1. ordered Cd0.4Zn0.6S0.6Se0.4 [R3m, no. 160]: PBE+D3 effective mass of electrons 0.12 m_e
2. Mg2TlAlCl8 [Cmmm, no. 65], at 2 GPa: PBE+D3 effective mass of electrons 0.57 m_e
3. BiSbSTe2 [R3m, no. 160]: DFT (LDA) effective mass of electrons 0.32 m_e
4. HgZn4Se4Te [Imm2], +2.4% biaxial strain in the (001) plane, other dimensions held: DFT (r2SCAN) effective mass of electrons 0.08 m_e
5. ordered Sc0.25Ga0.25Al0.5N [Cm, no. 8], -3% uniaxial deformation along [010]: DFT (PBE) effective mass of electrons 0.28 m_e
6. ordered Sn0.5Si0.25Ge0.25O2 [Pmmm, no. 47], -0.5% uniaxial deformation along [100]: r2SCAN+D3(BJ) effective mass of electrons 0.26 m_e
7. Al2CS [R3m, no. 160]: DFT (PBEsol) effective mass of electrons 0.31 m_e
8. MoSe2 (molybdenum diselenide), 2D slab, +1.5% in-plane biaxial strain: DFT (r2SCAN) effective mass of electrons 0.45 m_e
9. ordered AlAs0.5Sb0.5 [R3m, no. 160]: PBE+D3(BJ) effective mass of electrons 0.11 m_e
10. ordered SnS1.5Se0.5 [Imm2, no. 44], -1.2% uniaxial deformation along [100]: DFT (LDA) effective mass of electrons 0.38 m_e
11. Ba2LaTaO6 [C2/m, no. 12], biaxially strained by -1% in the (001) plane: RPBE (remark: doubtful) effective mass of electrons 0.77 m_e
12. Sc2SeTe2 [R3m, no. 160]: DFT (LDA) effective mass of electrons 0.44 m_e
13. Pb2ZrSnO6 [P4/mmm, no. 123]: DFT (PBEsol) effective mass of electrons 0.26 m_e
14. ordered W0.5Mo0.5Se2 [P-3m1, no. 164], at 6 GPa: DFT (LDA) effective mass of electrons 0.44 m_e
15. Sc5InAlN7 [Cm, no. 8]: revPBE effective mass of electrons 0.42 m_e
16. ilmenite potassium metaantimonate: r2SCAN+rVV10 effective mass of electrons 0.44 m_e
17. Tl2As2SnS6 [P-3], +0.5% uniaxial strain along [0001]: DFT (PBE) effective mass of electrons 0.52 m_e
18. CuMnO2 [P-1, no. 2], at 2.5 GPa: LAK effective mass of electrons 1.07 m_e
19. W3MoS8 [Imm2], -2% uniaxial strain along [100]: PBE+D3(BJ) (remark: doubtful) effective mass of electrons 0.52 m_e
20. In2Si2O7 [C2/m], +2.25% biaxial strain in the (100) plane, other dimensions held: DFT (PBE) effective mass of electrons 0.33 m_e
21. ordered Cd0.25Zn0.75Se0.125S0.625Te0.25 [Cmm2, no. 35]: PBE+D3 effective mass of electrons 0.12 m_e
22. rock-salt silver chloride, at 4 GPa: DFT (r2SCAN) effective mass of electrons 0.28 m_e [experiment: AgCl (Fm-3m) at ambient pressure: electron mass = 0.43 m_e]
23. ZnTiCS [R3m, no. 160]: DFT (PBE) (remark: doubtful) effective mass of electrons 1.85 m_e
24. demicheleite-(Cl) (BiSCl) [Pnma], -4.5% uniaxial strain along [010], other dimensions held: DFT (LDA) (remark: doubtful) effective mass of electrons 1.06 m_e
25. PbZnS2 [Cm, no. 8], (010) biaxial strain, ε∥ = +1.5%, ε⊥ = 0: DFT (LDA) effective mass of electrons 0.20 m_e
26. ordered Mg0.5Zn0.5O [P3m1, no. 156], biaxially strained by +0.5% in the (0001) plane: DFT (PBE) effective mass of electrons 0.26 m_e
27. ordered Mg0.5Cd0.5S [R-3m, no. 166], biaxially strained by -1.5% in the (0001) plane: DFT (PBEsol) effective mass of electrons 0.28 m_e
28. Tl3Cu5O4 [C2, no. 5]: DFT (r2SCAN) (remark: doubtful) effective mass of electrons 1.18 m_e
29. ZnPb3O4 [P4mm], +1% uniaxial strain along [100]: PBE+D3(BJ) effective mass of electrons 0.44 m_e
30. MgNiO2 [Fd-3m, no. 227]: PW91 effective mass of electrons 1.23 m_e
31. CaLa2S4 [I-42d], -1% biaxial strain in the (001) plane: DFT (PBEsol) effective mass of electrons 0.52 m_e
32. ordered W0.25Mo0.75Te2 [P-6m2, no. 187]: rSCAN effective mass of electrons 0.49 m_e